gas-phase dissociative electron attachment e⁻ + MoCpH(CO)2 → MoCp(CO)2 + H⁻ | r2SCAN-D4//ωB97X-D3(BJ) (remark: not checked against measurements; a ground state's spin is unsure) | thermochemical threshold at 0 K 1.99 eV
Si(111) covered by 1 ML H (one per top Si atom), etch step I2(g) → I (on its neighbour I) + I (on the site's own Ge), with the surface's Ge-I parted, which frees I2 (the first reaction of I2 near the Ge-Si back bond of (*Si)GeI3), 1.15 nm² cell | r2SCAN+rVV10 | zero-point correction to the activation barrier from the adsorbed state -0.01 eV | ΔZPE of the transition state relative to the separated reactants 0.00 eV | ZPE contribution to the adsorption energy of the unreacted adsorbed state 0.01 eV | zero-point vibrational energy correction to the reaction energy, separated reactants to product 0.01 eV
gas-phase dissociation Ge(OH)(acac)⁺ → Ge(OH) + acac⁺ (rearranged), acac: acetylacetonato | ωB97M-V//ωB97X-D3(BJ) (remark: not checked against measurements) | dissociation energy at 0 K 4.29 eV
fcc Rh(111) junction with an Si areal density of 3.6 × 10¹⁸ m⁻² between the two Rh leads, listed from the bottom up, close-packed rows parallel, the two leads aligned | PBEsol + Landauer transport (remark: the same calculation in r2SCAN missed its lab check on sharp joins of pure metals; an idealized interface; a lower structure may exist) | specific resistance 0.238 fΩ m² | electron reflection coefficient R (mean) 34.0 % | ballistic Landauer conductance per unit area 1.429 ×10¹⁵ S/m²
third transition state in the aqueous cleavage of the Ge-H bond of Ge(OH)3-H by OH⁻, 3 further explicit waters, etchant at 1 mol/L, associative path; at this point: H transfer | ωB97M-V/SMD//B3LYP-D4 | central Ge atomic charge (IAO) 1.73 e | IAO charge on the leaving H -0.43 e
wurtzite GaN with Ca on 12.5% of the cation sites and Ti on 12.5% of the cation sites, stress-free, one quasi-random Ga36Ca6Ti6N48 cell, single domain | hybrid DFT (HSE06) (remark: not checked against measurements) | piezoelectric constant e33 1.08 C/m2 | piezoelectric constant e31 -0.34 C/m2 | piezoelectric constant e15 -0.23 C/m2 | e31,f -0.75 C/m2
strontium–xenon neutral-atom pair in isolation, lowest electronic state found, head-on collision, by centre-of-mass energy | scalar-relativistic ωB97M-V (remark: not checked against measurements) | r_min at 1000 eV 0.705 Å | r_min at 3000 eV 0.4965 Å
a-InGaZnO (In:Ga:Zn = 1:2:1), O atom (bonded to 1 In and 2 Ga at 1.85 to 2.20 Å), defect-free, quenched sample 4 | HSE06 on r2SCAN geometries (remark: such values missed their lab check; a learned potential made the glass; the sign means little, as η is near 1) | ¹⁷O quadrupole coupling constant (C_Q) 3.49 MHz
glassy Si2N2O, reaction Si-N + HBr → Si-Br + H-N of one molecule with one Si-N bond, at one 1.75 Å bond picked as typical, with the attacked Si bonded to 2 O and 2 N, and the leaving N to 3 Si at angles of 131° and 132° to the bond | transition-state theory on r2SCAN+rVV10 (remark: not checked against measurements; a learned potential made the glass; may be several orders of magnitude too high; rough, as the saddle's unstable mode wasn't resolved; no tunnelling or back reaction) | log10 of the reaction rate constant k in s⁻¹ at 25 °C, starting from the molecular precursor state beside the bond -13.6 | reaction rate per bond at 25 °C in equilibrium with a gas reservoir at 1 bar (log10 of the value in s⁻¹) -47.1
TiN(111), with a full layer of NH in the places of the next N, reaction N-H* + MoO2Cl2 → N-MoOCl2(OH)*, 0.93 nm² cell | r2SCAN+rVV10 (remark: this method missed its lab check on barriers; crowded by its periodic images; the adsorbed molecule is an ion) | transition-state energy relative to the adsorbed state 0.67 eV
Al-substituted m-phase HfO2 (P21/c) with an Al cation fraction of 6.25% and a compensating O-vacancy fraction of 1.56%, clamped to the polar phase's (111) plane at +2% biaxial strain, in its own lowest orientation, one quasi-random Hf30Al2O63 cell | r2SCAN+rVV10 | average transverse effective charge Z*T of Al 3.37 e | average transverse effective charge Z*T of Hf 5.11 e | average transverse effective charge Z*T of O -2.54 e
O(ads) on Co(0001) | rev-vdW-DF2 | smallest bond length between O of the adsorbate and Co of the surface 1.85 Å
gas-phase reaction W(CO)5(N2) → W(CO)4(N2) + CO | a collision-limit estimate on ωB97M-V//PBE0-D3(BJ) (remark: not checked against measurements) | log10 of an upper bound on the high-pressure rate constant in s⁻¹ at 200 °C -1.1 | log10 of an upper bound on the high-pressure rate constant in s⁻¹ at 300 °C 2.3 | log10 of an upper bound on the high-pressure rate constant in s⁻¹ at 400 °C 4.7
aqueous [Ga(OH)2(H2O)4]⁺, octahedral, singlet | ωB97M-V/SMD//B3LYP-D4 with no outer waters | minimum Ga–OH Wiberg bond order 0.65 | max. WBI(Ga–OH) 0.66 | lowest Ga–OH2 Wiberg bond index 0.31 | WBI_max(Ga–OH₂) 0.32
alpha-quartz SiO2 [P3221], Pb on Si's site, net spin 1 μB at charge -1 and 0 μB at charge -2 | DD-r2SCAN | (-2/-1) level relative to the valence band maximum 6.73 eV | (-2/-1) level's depth below the conduction band minimum 3.85 eV
Y+Nb co-substituted HfO2 with the tetragonal P42/nmc structure (cation-site fractions: 6.25% Y, 6.25% Nb), clamped to the polar phase's (001) plane at -2% biaxial strain, in its own lowest orientation, one quasi-random Hf28Y2Nb2O64 cell | r2SCAN+rVV10 (remark: the tetragonal cell is distorted, and is tetragonal only on average) | average AIM (Bader) charge of Y 2.26 e | average AIM (Bader) charge of Hf 2.73 e | average AIM (Bader) charge of Nb 2.85 e | average AIM (Bader) charge of O -1.35 e
bixbyite In2O3 [Ia-3, cubic], Zr_In-N_O pair, charge 0, on the In site with 6 O at 2.13 to 2.23 Å | DFT (r2SCAN) (remark: such values missed their lab check, which had only other elements) | initial-state chemical shift of the In 3d binding energy with respect to the defect-free host, averaged over 2 atoms located 2.6 Å from the center of the defect -0.12 eV | initial-state chemical shift of the indium 3d binding energy for one atom 2.9 Å from the centre of the defect, referenced to the perfect lattice -0.18 eV | initial-state chemical shift of the indium 3d binding energy for one atom 3.5 Å from the centre of the defect, referenced to the perfect lattice 0.05 eV | initial-state chemical shift of the indium 3d binding energy for one atom 3.9 Å from the centre of the defect, referenced to the perfect lattice 0.06 eV
the aqueous cleavage of the Al-O bond of [Al(OH)3-OSi(OH)3]⁻ (a cluster model of a silicate of Al) by H3PO4, 3 further explicit waters, etchant at 1 mol/L, a path on which the metal first binds the new group | LC-ωPBE-D3(BJ)/SMD//B3LYP-D4 (remark: this method missed its lab check; the change with temperature is unreliable; the metal has fewer neighbors than in many solids, so may react far more easily than its film; the metal may hold too few waters; ωB97M-V's barriers on metals are below measured ones; forms with a further bridge, which can be much lower, were left out) | lg(k/s⁻¹) per bond from Eyring theory at 80 °C and c(etchant) = 1 mol/L 6.1 | lg(k/s⁻¹) per bond from Eyring theory at 160 °C and c(etchant) = 1 mol/L 7.0
Ir(111), with a quarter layer of O in fcc hollows (2×2), C atom (bonded to H and 2 C, and to Ir of the surface; C-C 1.49 to 1.54 Å, C-surface Ir 2.10 Å) of intact adsorbed pyrrole, coverage 0.98 per nm² | r2SCAN ΔSCF on r2SCAN+rVV10 geometries (remark: its lab check passed, but had no case like this; a bond of the surface opens) | binding energy of the C 1s photoemission line (zero at the Fermi level, calibrated using one measured line) 283.61 eV
c-BP, point defect O_i, neutral, 1e20 defects/cm³, 300 K, relaxation-time approximation | r2SCAN + T-matrix and Boltzmann transport (remark: this method missed its lab check; rough, as an atom is too loosely held to be harmonic) | phonon frequency f_50 at 50% of the accumulated κph 4.2 THz | phonon mean free path at 50% cumulative thermal conductivity 670 nm
bare copper(111), reaction Mo(NtBu)2(NMe2)2 → C12H29MoN4* + H* (by C-H scission; Mo(NtBu)2(NMe2)2 = bis(tert-butylimido)bis(dimethylamido)molybdenum), 1.48 nm² cell | r2SCAN+rVV10 (remark: not checked against measurements) | E(adsorbed products) − E(separated reactants), with the surface annealed -1.39 eV
α-Al2O3, vacant O lattice site, neutral, averaged over directions | PBEsol (partly with r2SCAN force constants) + T-matrix and Boltzmann transport (remark: the same calculation in r2SCAN missed its lab check; a lower structure may have been missed; this charge state may not be the stable one) | phonon thermal conductivity at room temperature and a defect density of 1 × 10¹⁷ cm⁻³ 36.5 W m-1 K-1 | phonon heat conductivity for 1 × 10¹⁸ defects per cubic centimetre at room temperature 36.4 W m-1 K-1 | phonon thermal conductivity at room temperature and a defect density of 1 × 10¹⁹ cm⁻³ 36.0 W m-1 K-1 | lattice thermal conductivity at room temperature for a defect concentration of 1 × 10²⁰ cm⁻³ 32.7 W m-1 K-1 | lattice thermal conductivity at room temperature for a defect concentration of 1 × 10²¹ cm⁻³ 21.6 W m-1 K-1
a shorted capacitor of tetragonal (P4mm) BaTiO3 (001) between V(001) electrodes, 16 cation planes thick, ending in TiO2 below and BaO above, bcc V strained to fit the film, abrupt single-domain model, polarized away from the top interface, planes counted from the interface that the polarization points away from | r2SCAN+rVV10 (remark: not checked against measurements; the electrode is strained by up to 5.9%) | layer-resolved out-of-plane cation–anion polar shift (cation layer 1) 0.54 Å | layer-resolved out-of-plane cation–anion polar shift (cation layer 2) 0.24 Å | layer-resolved out-of-plane cation–anion polar shift (cation layer 3) 0.20 Å | layer-resolved out-of-plane cation–anion polar shift (cation layer 4) 0.19 Å | layer-resolved out-of-plane cation–anion polar shift (cation layer 5) 0.16 Å | layer-resolved out-of-plane cation–anion polar shift (cation layer 6) 0.17 Å
an O vacancy holding one H in amorphous InGaZnO4 (cooled at 3 K/ps), charge -1, with H bonded to Ga at 1.61 Å, Zn at 1.88 Å, and 2.70 Å from the nearest O | DFT (r2SCAN) (remark: a learned potential made the glass; this method's wavenumbers just missed their lab check) | highest harmonic wavenumber of H 1726 cm⁻¹ | Bader net charge on hydrogen -0.44 e
the aqueous reaction H2O + P(O)(OH)2(OP(O)(OH)2) → H3PO4 + H3PO4, undissociated molecules at 1 mol/L in pure water, no explicit solvent | r2SCAN-D4/SMD//B3LYP-D4 (remark: checked against only a few measurements) | ΔG of reaction (25 °C) -27.0 kJ/mol
adsorbed CO on β-Si3N4(0001) with surface densities of 6.0 nm⁻² OH and 6.0 nm⁻² NH, coverage 0.67 per nm², intact | ωB97M-V//r2SCAN+rVV10 (remark: not checked against measurements; the surface is metastable, as it has a lower form) | adsorption energy E_ads (negative = exothermic) -0.19 eV
alpha-Ga2O3 [R-3c, rhombohedral], point defect Sc_Ga | DFT (r2SCAN) | Q_Bader(Sc), q = 0 2.10 e
Pca2_1 Hf0.5Zr0.5O2:(La,Sc) with 3.12% La and 3.12% Sc on the cation sublattice and 1.56% charge-compensating V_O on the O sublattice, stress-free, one quasi-random Hf15Zr15LaScO63 cell, uniform polarization reversal with oxygen crossing the cation planes, through Pbcm | r2SCAN+rVV10 | volume per cation at the transition state 33.02 Å³ | computed band-gap energy (at the transition state) 3.87 eV
ferroelectric orthorhombic HfO2, V_O-V_O pair, charge +1, spin 1/2, on the O site with 3 Hf at a mean 2.10 Å and the O site with 4 Hf at a mean 2.18 Å, about C1 symmetry, nucleus: Hf with 5 O at 2.01 to 2.20 Å, 3.92 Å from the atom with the most spin | r2SCAN on HSE06 geometries (remark: the electron may be partly the host's own) | net spin within the atom's Voronoi cell 0.146 electrons
nitrogen dangling bond backed by one aluminum and two gallium atoms in the vicinity of the Al2O3/Al0.25Ga0.75N(0001) interface, 1.1 Å into the Al0.25Ga0.75N from interface 2, the N face, (000-1), of Al0.25Ga0.75N against Al2O3, total charge 0, reaction: N-H + H′2 → N-H′ + HH′ | DFT (r2SCAN) (remark: one path at one site in one model; not checked against measurements) | energy of the initial state with respect to a lone neutral passivated site and a free H2 molecule 1.42 eV | saddle-point energy measured from the neutral passivated site and a gas-phase H2 molecule at infinite separation 4.05 eV | relative energy of the final state (zero = neutral passivated site alone + H2 gas) 1.42 eV
the reaction cyclo[C(CC)CHCHCHCH]* → CHCHCHCHCCC* on Mo(110) | rev-vdW-DF2 (remark: not checked against measurements) | ΔE_rxn (species adsorbed separately) -0.13 eV
CH3CH adsorbed on the (10-12) facet of TaSi2 with Si as the terminating layer | RPBE//rev-vdW-DF2 (remark: the same calculation in rev-vdW-DF2 missed its lab check) | formation energy relative to CH4(g) and H2(g) 1.87 eV